DFT results

Task: estimate the DFT-HSE06 result for orthorhombic magnesium zinc arsenide (MgZnAs2) in Pca21.
Answer: calculated least direct gap 1.61 eV and calculated band gap with spin-orbit coupling 1.28 eV

Q: What does DFT-r2SCAN give for Rh7AsP3 in P4/nmm?
A: The net moment is 0.00 μB per atom.